DFT results

| compound | symmetry | method | small-sphere absorption in water over the 400–700 nm range [μm²/μm³] | small-sphere absorption in water over the 700–1350 nm range [μm²/μm³] |
|---|---|---|---|---|
| Ag6Au5Ga | C2/m | r2SCAN meta-GGA | 34 | 1.3 |
| Pd2Y4O | No. 11 | r2SCAN meta-GGA | 28 | 7.7 |
| PdScBa | No. 129 | r2SCAN meta-GGA | 34 | 6.6 |
| Zr6PtC4 | Cmcm | r2SCAN meta-GGA | 16 | 6.4 |
| RhZr3Hf2 | No. 65 | r2SCAN meta-GGA | 15 | 4.4 |
| Sr2Mg4Ga3Al | P-4m2 | r2SCAN meta-GGA | 18 | 7.4 |
| AlZn3Ca2 | No. 8 | r2SCAN meta-GGA | 20 | 4.5 |
| Mg6Sb2N | No. 225 | r2SCAN meta-GGA | 10 | 6.8 |
| Ce2PaO6 | Immm | r2SCAN meta-GGA | 0.27 | 0.89 |
| Pd3La2Ca2 | No. 166 | r2SCAN meta-GGA | 28 | 7.4 |
| PtRhZr4 | No. 65 | r2SCAN meta-GGA | 13 | 3.9 |
| In3Rh2Ti2 | No. 166 | r2SCAN meta-GGA | 12 | 3.9 |
| W2Ti | No. 164 | r2SCAN meta-GGA | 12 | 4.4 |
| Ra4SbBr4 | No. 12 | r2SCAN+rVV10 | 8.7 | 8.4 |
| ZnPdCa3 | No. 11 | r2SCAN meta-GGA | 43 | 5.1 |
| GaV4C3 | No. 194 | r2SCAN meta-GGA | 12 | 2.9 |
| Be6Ir5Li | No. 71 | r2SCAN meta-GGA | 16 | 6.0 |
| CuNi2La | No. 166 | r2SCAN meta-GGA | 19 | 4.8 |
| RuOF | No. 14 | r2SCAN meta-GGA | 24 | 9.5 |
| Al2W | No. 181 | r2SCAN meta-GGA | 16 | 6.0 |
| Pt3NiCa2As4 | No. 115 | r2SCAN meta-GGA | 24 | 5.9 |
| Mo5V4Zr | No. 123 | r2SCAN meta-GGA | 11 | 3.6 |
| ZrPdSrTe3 | No. 11 | r2SCAN+rVV10 | 10 | 2.5 |
| Rh3Np | No. 221 | r2SCAN meta-GGA | 14 | 3.9 |
| Sn6CuY2 | No. 65 | r2SCAN meta-GGA | 13 | 3.5 |
| PtRh5Zr6 | No. 71 | r2SCAN meta-GGA | 19 | 5.1 |
| Sr2Cu4Ge3Si | P-4m2 | r2SCAN meta-GGA | 28 | 5.3 |
| ZnAuNiNb | No. 99 | r2SCAN meta-GGA | 17 | 4.8 |
| RhNbCa | No. 129 | r2SCAN+rVV10 | 16 | 4.8 |
| Ca3Ag2In7 | R-3m | r2SCAN meta-GGA | 16 | 4.1 |
| Ba5Se4Br | Immm | r2SCAN+rVV10 | 0.50 | 15 |
| Pt3Rh2Sc4 | No. 12 | r2SCAN meta-GGA | 16 | 5.9 |